DFT results

ZnSiO3 [Ibam], Sn substituting for Si, 25% Sn by evGW0@r2SCAN -> calculated maximum bandgap in the neighbourhood of the Fermi energy 5.702 eV, calculated HOMO-LUMO gap 5.702 eV
Ga₂InPSb₂ [Cm], (010)-oriented surface, 6.4 Å thick by hybrid DFT (HSE06) -> surface energy σ 0.53 J/m^2
BiF₅Sr [C2/c], (010)-oriented surface, 8.0 Å thick by hybrid DFT (HSE06) -> ionization potential (IP) 7.00 eV
SrTeO₄ (strontium tellurate), (100)-cut slab, approximately 8 Å thick, with Se on the outermost O sites by HISS -> ionization potential (IP) 6.80 eV
HfSn2S6, In substituting for Sn in a sheet, 1 in 8 by DFT (r2SCAN) -> a 6.360 Å, z_max − z_min of the atomic positions 2.957 Å, mean dopant-site bond length (CN = 6) 2.632 Å, areal strain based on area per atom -0.260 %
Al₃In₃P₅Sb [Cm], neutral missing P atom (site 1 of 5), 36 atoms per supercell by hybrid DFT (HSE06) (remark: doubtful) -> calculated maximum bandgap in the neighbourhood of the Fermi energy 0.709 eV, net spin magnetisation per cell 0.500 Bohr magnetons, largest local magnetic moment (spin contribution) 0.065 Bohr magnetons
CaGaRh₂Si [I4mm], substitutional Zn impurity at the Si site, 1-in-5 replacement by hybrid DFT (HSE06) -> substitutional energy 1.71 eV
GaIn₇P₆Sb₂ [Cm], neutral missing P atom (site 4 of 4), 32-atom supercell, elemental reference states by r2SCAN-L (remark: doubtful: it includes the strain energy of another functional's geometry) -> energy of formation 2.42 eV
L12 Mn₃Sb, (111)-oriented surface, 4.3 Å thick by DFT (r2SCAN) -> vacuum work function 3.91 eV
Ca₃FeO₄ [Pm-3m] by DFT (r2SCAN) -> largest local magnetic moment (spin contribution) 3.659 Bohr magnetons
MoV₃, (100)-cut slab, film thickness ~9 Å, {100}-oriented with respect to the parent cubic axes, Ta in place of the outermost V by HISS -> calculated band gap 0.00 eV
HfSiO4 [I41/amd], Au substituting for Hf, 1 in 8 by hybrid DFT (HSE06) (remark: doubtful: it includes the strain energy of another functional's geometry) -> substitutional energy 15.78 eV